Task: estimate the PET-OMat-S (machine-learned potential) result for Nb3V3SnGe [Pmm2] (under uniaxial strain of -2.4% in the [010] direction).
Answer: atomic volume 16.4 Å³/atom

Q: What does DFT-PBEsol give for ZrNb2IrSi4 [Pm]?
A: The mean density of states in a window of roughly ±0.2 eV centred on EF is 0.442 states/eV per atom.